Relaxed structures from a DFT study of interstitial As in GaAl3P4 (P-43m)

They can include metastable forms and reference structures, such as a clean host or a free molecule. Learned potentials proposed many of the starting structures, and made any amorphous part.

A periodic cell (Al18AsGa6P24, charge +2, net moment 1 μB), relaxed in DD-RSH-CAM:
49
Lattice="-5.4726 -5.4726 5.4726 -5.4726 5.4726 5.4726 -5.4726 0 -10.9453" pbc="T T T"
Ga -5.476 -0.011 -10.893
Al -8.19 -0.097 -8.179
P -6.885 1.357 -6.86
P -9.58 -1.417 -6.831
Al -8.223 -2.781 -5.461
Ga -5.575 -0.043 -5.49
Al -8.221 2.699 -5.458
Ga -10.888 -0.014 -5.447
P -9.579 -4.122 -4.08
P -6.844 -1.446 -4.09
P -12.255 -1.343 -4.062
P -9.545 1.343 -4.063
P -12.315 4.057 -4.101
P -4.222 1.259 -4.048
Al -10.945 -2.777 -2.731
Al -8.219 -0.096 -2.73
Al -13.668 -0.035 -2.707
Al -2.773 0.002 -2.694
Al -10.954 2.695 -2.733
P -7.03 1.667 -1.531
P -4.024 -1.634 -1.419
P -12.331 1.363 -1.376
P -9.644 4.125 -1.388
P -9.572 -1.446 -1.347
P -15.029 -1.341 -1.296
As -6.188 -1.161 -0.703
Ga -10.971 -0.044 -0.077
Al -8.337 -2.93 0.02
Ga -5.463 1.021 0.041
Al -8.332 2.859 0.054
P -12.345 -1.349 1.323
P -9.536 1.263 1.278
P -6.873 4.097 1.425
P -6.911 -1.629 1.464
P -3.928 1.588 1.555
Al -10.912 -2.619 2.639
Al -10.946 2.547 2.622
Al -13.705 -0.035 2.728
Al -8.177 0.007 2.722
Al -5.408 -2.869 2.806
Al -5.484 2.832 2.859
P -9.535 -1.375 4.085
P -12.325 1.295 4.106
P -6.792 1.324 4.101
P -6.872 -4.142 4.151
Al -8.1 -2.638 5.474
Ga -10.954 -0.05 5.478
Al -8.148 2.6 5.554
P -9.575 1.281 6.857

A periodic cell (Al18AsGa6P24, charge +1), relaxed in DD-RSH-CAM with forces of up to 0.16 eV/Å left:
49
Lattice="-5.4726 -5.4726 5.4726 -5.4726 5.4726 5.4726 -5.4726 0 -10.9453" pbc="T T T"
Ga -5.486 -0.02 -10.875
P -6.919 1.364 -6.874
P -9.566 -1.43 -6.834
Al -8.211 -2.782 -5.452
Ga -5.614 -0.021 -5.479
Al -8.234 2.705 -5.454
Ga -10.859 -0.025 -5.439
P -9.581 -4.122 -4.075
P -6.846 -1.447 -4.07
P -12.253 -1.344 -4.065
P -9.524 1.327 -4.041
P -4.234 1.263 -4.047
Al -10.943 -2.772 -2.722
Al -8.149 -0.067 -2.657
Al -13.671 -0.041 -2.706
Al -2.798 -0.01 -2.669
Al -10.945 2.7 -2.733
P -7.066 1.792 -1.551
P -3.974 -1.724 -1.445
P -12.329 1.368 -1.391
P -9.688 4.166 -1.379
P -9.548 -1.455 -1.348
P -15.045 -1.34 -1.296
As -6.053 -1.142 -0.605
Ga -10.947 -0.032 -0.104
Al -8.31 -2.936 0.03
Ga -5.531 1.044 -0.022
Al -8.359 2.899 0.04
P -12.335 -1.323 1.277
P -9.531 1.268 1.268
P -6.889 4.114 1.429
P -6.911 -1.696 1.491
P -3.973 1.598 1.516
Al -10.931 -2.59 2.62
Al -10.946 2.535 2.644
Al -13.707 -0.055 2.721
Al -2.753 -0.077 2.733
Al -8.147 -0.006 2.695
Al -5.415 -2.896 2.832
Al -5.49 2.832 2.845
P -9.529 -1.364 4.067
P -12.341 1.271 4.095
P -6.76 1.295 4.099
P -6.879 -4.16 4.177
Al -8.116 -2.636 5.474
Ga -10.96 -0.058 5.466
Al -8.124 2.558 5.543
P -6.856 4.043 6.85
P -9.578 1.27 6.859

A periodic cell (Al18AsGa6P24, net moment 1 μB), relaxed in DD-RSH-CAM:
49
Lattice="-5.4726 -5.4726 5.4726 -5.4726 5.4726 5.4726 -5.4726 0 -10.9453" pbc="T T T"
Al -8.199 -0.027 -8.194
P -6.872 1.412 -6.864
P -9.54 4.054 -6.802
Ga -5.478 0.073 -5.532
Al -8.234 -2.71 -5.442
Ga -10.933 -0.053 -5.412
Al -8.188 2.733 -5.407
P -9.675 -4.1 -4.168
P -6.828 -1.272 -4.176
P -12.324 -1.4 -4.066
P -9.577 1.359 -4.072
P -12.321 4.074 -4.093
Al -5.336 -2.569 -2.872
Al -2.711 -0.004 -2.776
Al -10.947 -2.725 -2.719
Al -13.638 -0.028 -2.658
Al -8.205 0.004 -2.717
Al -10.978 2.703 -2.721
Al -5.515 2.738 -2.688
P -7.276 -3.436 -1.998
P -4.052 -1.342 -1.355
P -9.62 4.065 -1.367
P -9.676 -1.263 -1.35
P -12.35 1.405 -1.32
P -6.852 1.36 -1.334
Al -8.337 -2.62 0.007
Ga -5.461 -0.006 0.011
Ga -11.002 0.069 0.05
Al -8.184 2.745 0.026
P -9.616 -4.065 1.394
P -6.836 -1.394 1.357
P -12.326 -1.331 1.432
P -4.072 1.334 1.388
P -9.535 1.356 1.391
P -6.778 3.912 1.56
Al -5.475 -2.757 2.744
Al -13.822 0.006 2.668
Al -8.172 -0.024 2.758
Al -5.407 2.593 2.871
P -6.823 -4.153 4.073
P -9.462 -1.489 4.097
P -4.113 -1.38 4.105
P -6.833 1.287 4.18
As -12.673 0.42 5.029
Ga -5.501 5.42 5.436
Al -8.137 -2.819 5.492
Al -8.189 2.711 5.476
Ga -10.573 -0.315 5.772
P -9.475 1.374 6.944

A periodic cell (Al18AsGa6P24, charge -1), relaxed in DD-RSH-CAM:
49
Lattice="-5.4726 -5.4726 5.4726 -5.4726 5.4726 5.4726 -5.4726 0 -10.9453" pbc="T T T"
P -6.823 1.381 -6.913
Al -8.28 -2.683 -5.498
Ga -5.461 0.056 -5.508
Al -8.189 2.684 -5.48
P -10.358 -3.704 -4.879
P -6.835 -1.301 -4.167
P -9.575 1.364 -4.1
As -8.736 -3.742 -3.238
Al -10.955 -2.682 -2.769
Al -2.813 -0.048 -2.822
Al -5.576 -2.746 -2.732
Al -8.208 -0.003 -2.736
Al -13.699 0.063 -2.691
Al -10.97 2.68 -2.724
Al -5.418 2.683 -2.736
P -4.139 -1.403 -1.4
P -6.841 1.368 -1.375
P -9.623 -1.287 -1.335
P -12.35 1.384 -1.298
P -9.611 3.986 -1.296
Al -8.201 -2.727 -0.067
Ga -5.477 -0.022 -0.021
Al -8.218 2.662 0.049
Ga -10.935 0.06 0.069
P -9.546 -4.083 1.302
P -4.1 1.391 1.288
P -12.249 -1.466 1.357
P -6.859 -1.375 1.359
P -6.842 4.053 1.378
P -9.588 1.384 1.471
Al -2.737 0.064 2.656
Al -5.462 2.684 2.71
Al -5.502 -2.71 2.771
Al -8.209 -0.023 2.754
Al -13.448 -0.32 3
P -6.95 -4.163 3.976
P -4.089 -1.263 4.022
P -9.543 -1.404 4.117
P -6.858 1.374 4.094
P -4.067 4.023 4.053
P -12.187 1.276 4.254
Ga -5.64 5.254 5.28
Al -8.137 -2.739 5.463
Ga -5.483 0.01 5.463
Al -8.249 2.712 5.464
Ga -10.833 -0.054 5.592
P -6.897 -1.275 6.873
P -9.572 1.415 6.919
P -6.887 4.033 6.855

A periodic cell (Al18AsGa6P24, net moment 1 μB), relaxed in DD-RSH-CAM:
49
Lattice="-5.4726 -5.4726 5.4726 -5.4726 5.4726 5.4726 -5.4726 0 -10.9453" pbc="T T T"
Ga -5.491 -0.025 -10.872
P -6.911 1.365 -6.871
Al -8.214 -2.779 -5.462
Ga -5.612 -0.024 -5.478
Al -8.227 2.712 -5.457
Ga -10.873 -0.026 -5.445
P -9.58 -4.123 -4.079
P -12.266 -1.364 -4.087
P -6.859 -1.444 -4.073
P -9.526 1.325 -4.054
P -4.231 1.257 -4.059
Al -10.945 -2.766 -2.727
Al -13.662 -0.053 -2.712
Al -8.146 -0.053 -2.651
Al -2.795 -0.011 -2.681
Al -10.938 2.701 -2.734
P -7.047 1.774 -1.565
P -3.989 -1.691 -1.43
P -9.552 -1.45 -1.351
P -12.326 1.363 -1.392
P -9.689 4.169 -1.381
P -15.045 -1.336 -1.293
As -6.042 -1.077 -0.563
Ga -10.95 -0.033 -0.086
Al -8.308 -2.959 0.001
Al -8.343 2.869 0.01
Ga -5.928 1.063 0.386
P -12.317 -1.347 1.292
P -9.554 1.292 1.274
P -6.879 4.102 1.416
P -6.924 -1.785 1.486
P -3.964 1.577 1.48
Al -8.066 0.026 2.602
Al -10.905 -2.617 2.658
Al -13.703 -0.068 2.711
Al -2.764 -0.05 2.723
Al -10.953 2.562 2.667
Al -5.409 -2.928 2.831
Al -5.453 2.805 2.82
P -9.489 -1.324 4.024
P -4.098 -1.428 4.099
P -12.337 1.256 4.081
P -6.756 1.309 4.097
P -6.878 -4.17 4.177
Al -8.156 -2.654 5.446
Ga -10.945 -0.073 5.451
Al -8.128 2.57 5.53
P -9.562 1.26 6.849
P -6.858 4.044 6.86

A periodic cell (Al18AsGa6P24, charge -3), relaxed in DD-RSH-CAM:
49
Lattice="-5.4726 -5.4726 5.4726 -5.4726 5.4726 5.4726 -5.4726 0 -10.9453" pbc="T T T"
Al -8.179 -0.012 -8.192
P -6.808 1.498 -6.974
P -9.575 -1.369 -6.817
Ga -5.345 0.21 -5.653
Ga -10.945 0.015 -5.46
Al -8.168 2.729 -5.451
Al -8.269 -2.692 -5.28
P -9.833 -4.347 -4.368
P -6.65 -1.101 -4.318
P -12.258 -1.375 -4.075
P -9.554 1.362 -4.08
Al -10.728 -2.704 -2.786
Al -2.825 -0.008 -2.826
Al -5.487 2.738 -2.761
As -8.201 -2.804 -2.744
Al -5.689 -2.699 -2.687
Al -8.206 -0.132 -2.742
Al -10.938 2.741 -2.714
Al -13.597 -0.007 -2.647
P -4.16 -1.376 -1.396
P -6.87 1.361 -1.393
P -9.52 4.153 -1.437
P -12.383 1.497 -1.287
P -9.759 -1.107 -1.167
Al -8.15 -2.698 -0.196
Ga -5.479 0.015 -0.015
Al -8.253 2.729 -0.018
Ga -11.068 0.196 0.168
P -9.506 -3.973 1.287
P -6.848 -1.37 1.343
P -12.375 -1.315 1.438
P -4.065 1.339 1.355
P -6.866 3.988 1.441
P -9.617 1.492 1.497
Al -5.477 -2.737 2.738
Al -8.243 -0.012 2.719
Al -13.686 0.189 2.74
Al -5.473 2.632 2.738
P -6.903 -4.163 4.002
P -4.083 3.99 4.039
P -9.5 -1.472 4.115
P -6.884 1.341 4.116
P -12.06 1.123 4.369
Ga -5.635 5.263 5.287
Al -8.118 -2.782 5.485
Al -8.307 2.685 5.462
Ga -10.789 -0.213 5.661
P -6.927 4 6.827
P -9.524 1.308 6.948

A periodic cell (Al18AsGa6P24, charge -2, net moment 1 μB), relaxed in DD-RSH-CAM with forces of up to 0.13 eV/Å left:
49
Lattice="-5.4726 -5.4726 5.4726 -5.4726 5.4726 5.4726 -5.4726 0 -10.9453" pbc="T T T"
Al -8.188 -0.014 -8.196
P -6.813 1.48 -6.963
P -9.58 -1.369 -6.823
Ga -5.364 0.214 -5.617
Al -8.17 2.729 -5.467
Al -8.268 -2.685 -5.308
P -9.803 -4.315 -4.336
P -6.677 -1.129 -4.285
P -12.268 -1.369 -4.081
P -9.57 1.386 -4.092
Al -10.772 -2.7 -2.778
Al -2.79 -0.004 -2.794
As -8.226 -2.797 -2.728
Al -5.658 -2.691 -2.692
Al -13.627 -0.002 -2.68
Al -8.209 -0.025 -2.739
Al -10.961 2.739 -2.714
P -4.15 -1.371 -1.395
P -6.851 1.387 -1.381
P -9.553 4.133 -1.404
P -12.4 1.484 -1.302
P -9.741 -1.132 -1.192
Al -8.159 -2.695 -0.158
Ga -5.47 0.011 -0.011
Al -8.248 2.73 -0.002
Ga -11.05 0.217 0.139
P -9.495 -3.993 1.305
P -6.841 -1.369 1.346
P -12.34 -1.329 1.404
P -4.067 1.341 1.357
P -6.865 3.994 1.441
P -9.61 1.484 1.493
Al -10.937 -2.733 2.709
Al -5.476 -2.743 2.735
Al -8.233 -0.015 2.72
Al -13.691 0.092 2.744
Al -5.474 2.632 2.736
P -6.861 -4.165 4.046
P -4.075 3.99 4.028
P -9.49 -1.475 4.108
P -6.882 1.342 4.113
P -12.088 1.158 4.332
Ga -5.595 5.237 5.321
Al -8.119 -2.787 5.49
Ga -5.477 0.012 5.478
Al -8.301 2.686 5.456
Ga -10.816 -0.233 5.616
P -6.93 4.004 6.833
P -9.559 1.31 6.902

A periodic cell (Al18AsGa6P24, charge +3, net moment 2 μB), relaxed in DD-RSH-CAM with forces of up to 0.11 eV/Å left:
49
Lattice="-5.4726 -5.4726 5.4726 -5.4726 5.4726 5.4726 -5.4726 0 -10.9453" pbc="T T T"
P -6.835 -1.273 -9.524
Al -5.466 0.183 -8.196
P -6.879 1.367 -6.807
Al -8.18 -2.584 -5.49
Al -8.204 2.862 -5.449
Ga -5.532 0.045 -5.281
P -9.452 -4.205 -4.191
P -9.537 1.445 -4.13
P -6.868 -1.362 -3.99
As -10.66 -2.264 -2.992
Al -5.431 -2.678 -2.67
Al -13.714 0.142 -2.69
Al -8.169 0.138 -2.729
Al -2.744 0.069 -2.725
Al -10.923 2.711 -2.736
P -6.826 1.489 -1.366
P -9.594 4.203 -1.368
P -6.819 -4.029 -1.339
P -4.103 -1.261 -1.341
P -9.528 -1.158 -1.298
P -12.325 1.464 -1.334
Al -8.211 -2.687 0.005
Ga -5.495 0.085 0.012
Ga -10.967 0.138 0.066
Al -8.149 2.788 0.063
P -9.565 -4.027 1.387
P -12.224 -1.363 1.37
P -6.882 -1.28 1.358
P -4.105 1.431 1.387
P -9.562 1.474 1.395
P -6.842 4.217 1.372
Al -5.537 -2.669 2.705
Al -5.497 2.804 2.688
Al -10.864 -2.661 2.795
Al -13.491 0 2.765
Al -2.899 0.035 2.811
Al -8.2 0.091 2.752
P -6.866 -4.021 4.104
P -4.203 -1.363 4.137
P -9.517 -1.278 4.147
P -6.845 1.494 4.093
Ga -5.477 0.141 5.433
Al -8.262 2.789 5.439
Al -8.202 -2.688 5.512
Ga -10.912 0.076 5.493
P -6.891 -1.161 6.822
P -9.575 1.478 6.866
P -9.54 -1.36 9.508
Ga -10.959 -0.002 10.76

A periodic cell (Al18AsGa6P24, net moment 1 μB), relaxed in HSE06:
49
Lattice="-5.4726 -5.4726 5.4726 -5.4726 5.4726 5.4726 -5.4726 0 -10.9453" pbc="T T T"
P -6.88 1.406 -6.821
Al -8.073 -2.558 -5.614
Ga -5.435 0.076 -5.494
Al -8.252 2.739 -5.431
P -12.294 -1.397 -4.116
P -6.777 -1.259 -4.133
P -9.607 1.361 -4.096
As -10.498 -5.046 -3.765
P -8.951 -3.431 -3.677
Al -2.812 -0.016 -2.797
Al -10.975 2.744 -2.764
Al -5.53 -2.723 -2.733
Al -8.224 0.01 -2.734
Al -5.511 2.746 -2.733
Al -10.945 -2.616 -2.607
P -4.139 -1.392 -1.396
P -12.313 1.358 -1.382
P -6.866 1.372 -1.364
P -9.588 -1.262 -1.261
P -9.587 4.065 -1.326
Al -8.202 -2.708 0.011
Ga -5.486 -0.023 -0.033
Al -8.25 2.688 0.037
Ga -10.972 0.06 0.079
P -4.11 1.329 1.317
P -9.586 -4.044 1.356
P -6.835 -1.364 1.371
P -12.364 -1.335 1.392
P -9.605 1.376 1.445
P -6.886 4.055 1.38
Al -5.474 -2.758 2.708
Al -8.229 -0.038 2.745
Al -2.726 0.003 2.683
Al -5.498 2.65 2.675
Al -13.621 0.003 2.872
P -6.929 -4.106 3.997
P -4.125 -1.34 4.049
P -4.098 3.991 3.996
P -9.587 -1.398 4.119
P -6.864 1.326 4.084
P -12.26 1.36 4.205
Ga -5.77 5.154 5.102
Al -8.348 2.597 5.409
Al -8.211 -2.767 5.47
Ga -10.957 -0.074 5.524
Ga -5.48 -0.005 5.465
P -7.035 3.918 6.773
P -9.619 1.278 6.866
Al -8.197 -0.029 8.198

A periodic cell (Al18AsGa6P24, net moment 1 μB), relaxed in DD-RSH-CAM:
49
Lattice="-5.4726 -5.4726 5.4726 -5.4726 5.4726 5.4726 -5.4726 0 -10.9453" pbc="T T T"
P -6.884 1.409 -6.823
Al -8.076 -2.559 -5.618
Ga -5.436 0.075 -5.495
Al -8.253 2.739 -5.428
P -12.297 -1.4 -4.114
P -6.782 -1.263 -4.13
P -9.604 1.364 -4.092
As -10.496 -5.043 -3.756
P -8.947 -3.427 -3.676
Al -2.812 -0.015 -2.797
Al -10.974 2.745 -2.764
Al -5.531 -2.724 -2.733
Al -8.225 0.01 -2.735
Al -5.511 2.746 -2.732
Al -10.947 -2.618 -2.608
P -4.135 -1.395 -1.399
P -12.315 1.36 -1.387
P -6.87 1.374 -1.367
P -9.585 -1.267 -1.265
P -9.583 4.059 -1.327
Al -8.203 -2.708 0.011
Ga -5.486 -0.023 -0.034
Al -8.25 2.685 0.039
Ga -10.973 0.06 0.079
P -4.107 1.333 1.319
P -9.584 -4.042 1.359
P -6.838 -1.367 1.374
P -12.367 -1.339 1.396
P -9.602 1.377 1.45
P -6.89 4.051 1.384
Al -5.474 -2.757 2.706
Al -8.229 -0.038 2.747
Al -2.724 0.005 2.682
Al -5.497 2.651 2.675
Al -13.624 0.001 2.871
P -6.932 -4.099 3.994
P -4.122 -1.341 4.043
P -4.091 3.988 3.993
P -9.585 -1.401 4.116
P -6.867 1.331 4.082
P -12.265 1.363 4.201
Ga -5.769 5.155 5.1
Al -8.348 2.598 5.411
Al -8.212 -2.765 5.47
Ga -10.959 -0.075 5.523
Ga -5.48 -0.005 5.464
P -7.035 3.918 6.776
P -9.617 1.28 6.869
Al -8.196 -0.029 8.197

A periodic cell (Al18AsGa6P24, charge +2, atomic moments summing to 0.6 μB), relaxed in r2SCAN:
49
Lattice="-5.4726 -5.4726 5.4726 -5.4726 5.4726 5.4726 -5.4726 0 -10.9453" pbc="T T T"
P -6.804 1.367 -6.905
Al -8.184 2.765 -5.595
Al -8.206 -2.749 -5.505
Ga -10.893 -0.01 -5.514
Ga -5.504 0.008 -5.494
P -9.551 -4.197 -4.233
P -9.521 1.397 -4.198
P -6.833 -1.388 -4.145
P -4.153 1.382 -4.125
Al -10.932 -2.848 -2.926
Al -10.873 2.799 -2.89
Al -2.75 0.019 -2.769
Al -8.15 0.07 -2.846
Al -5.509 -2.618 -2.631
Al -5.43 2.637 -2.605
P -12.384 1.472 -1.656
P -9.493 -1.431 -1.607
P -6.903 -4.046 -1.363
P -9.632 4.086 -1.36
P -4.096 -1.296 -1.342
P -6.866 1.312 -1.317
As -11.658 -0.686 -1.156
Al -8.249 -2.703 0.046
Al -8.199 2.765 -0.045
Ga -5.462 0.002 0.054
Ga -10.938 0.022 1.009
P -1.366 -1.338 1.312
P -6.87 -1.341 1.383
P -4.096 1.384 1.366
P -6.863 4.109 1.351
P -9.44 1.54 1.603
P -12.486 -1.539 1.675
Al -5.484 -2.725 2.712
Al -2.725 0.004 2.7
Al -5.473 2.741 2.698
Al -13.798 0.063 2.828
Al -8.129 -0.001 2.851
P -6.855 -4.087 4.052
P -4.069 -1.384 4.06
P -9.593 -1.35 4.122
P -6.782 1.399 4.132
Al -8.217 -2.754 5.441
Ga -11.005 0.017 5.447
Al -8.202 2.763 5.436
Ga -5.505 5.446 5.359
P -9.65 1.43 6.729
P -6.823 -1.369 6.753
Al -8.325 0.012 8
P -9.57 -1.343 9.488

A periodic cell (Al18AsGa6P24, atomic moments summing to 0.4 μB), relaxed in r2SCAN:
49
Lattice="-5.4726 -5.4726 5.4726 -5.4726 5.4726 5.4726 -5.4726 0 -10.9453" pbc="T T T"
P -9.531 -1.392 -6.827
P -6.86 1.362 -6.833
P -9.585 4.111 -6.791
Ga -10.951 -5.461 -5.462
Al -8.178 -2.763 -5.45
Ga -5.484 0.015 -5.456
Al -8.223 2.719 -5.453
Ga -10.894 -0.06 -5.45
P -9.577 -4.115 -4.096
P -12.3 -1.379 -4.075
P -6.829 -1.358 -4.074
P -9.574 1.347 -4.083
Al -2.578 0.154 -2.878
Al -10.944 -2.766 -2.728
Al -13.688 -0.035 -2.706
Al -8.206 0 -2.704
Al -10.965 2.721 -2.737
P -9.57 -1.393 -1.389
P -12.312 1.338 -1.369
P -6.93 1.479 -1.359
P -9.637 4.116 -1.364
As -5.033 -1.72 -0.473
Al -8.199 -2.702 0.011
Ga -10.95 -0.059 -0.034
Al -8.278 2.803 0.031
Ga -5.77 0.35 0.303
P -9.6 1.294 1.315
P -6.772 4.144 1.295
P -9.593 -4.059 1.366
P -12.33 -1.379 1.367
P -1.386 -1.36 1.365
P -4.098 1.473 1.46
P -7.002 -1.313 1.551
Al -5.459 -2.696 2.739
Al -13.72 -0.041 2.738
Al -2.752 0 2.743
Al -10.968 2.63 2.662
Al -10.957 -2.707 2.752
Al -8.304 0.044 2.85
Al -5.499 2.799 2.794
P -8.907 3.682 3.46
P -6.819 -4.051 4.126
P -9.599 -1.388 4.14
P -12.361 1.325 4.094
P -6.762 1.291 4.139
Ga -10.918 0.015 5.44
Al -8.208 -2.708 5.492
Al -8.114 2.635 5.493
P -9.564 1.337 6.871
